{"formula": "CaMgK2I6", "sg": "Pm", "case": "on the lattice of CaMgTl2I6", "xc": "rVV10", "lowest zone-center optical phonon frequency (negative if imaginary) [cm-1]": 11.81}
{"formula": "PbTl2HgCl4", "sg": "No. 12", "case": "-1% equibiaxial strain in (100)", "xc": "PBEsol", "lowest zone-center optical phonon frequency (negative if imaginary) [cm-1]": 17.52, "one-third of the trace of the high-frequency dielectric tensor": 5.482, "n_∞ (orientational average)": 2.341}
{"formula": "NiHg", "sg": "No. 221", "case": "-2.25% equibiaxial strain in (001)", "xc": "vdW-DF2", "lowest zone-center optical phonon frequency (negative if imaginary) [cm-1]": 120.3}
{"formula": "Sn2Al2Se3S", "sg": "No. 42", "case": "uniaxial [010] strain of -1.5%", "xc": "r2SCAN", "lowest zone-center optical phonon frequency (negative if imaginary) [cm-1]": 45.77}
{"formula": "PtNiF6", "sg": "No. 148", "case": "+1.5% equibiaxial strain in (10-10)", "xc": "HSE06", "lowest zone-center optical phonon frequency (negative if imaginary) [cm-1]": 125.4}
{"formula": "RuVGe", "sg": "No. 187", "case": "same cell size and shape as NbRuGe", "xc": "PET-MAD-S 1.6 (machine-learned potential)", "lowest zone-center optical phonon frequency (negative if imaginary) [cm-1]": -83.52}
{"formula": "Cu3BiTe4", "sg": "C2/m", "xc": "PBEsol", "lowest zone-center optical phonon frequency (negative if imaginary) [cm-1]": 19.97}
{"formula": "Cu2Ni", "sg": "No. 139", "case": "-2.4% strain along the [110] axis, no transverse cell relaxation", "xc": "optPBE-vdW", "lowest zone-center optical phonon frequency (negative if imaginary) [cm-1]": 151.8}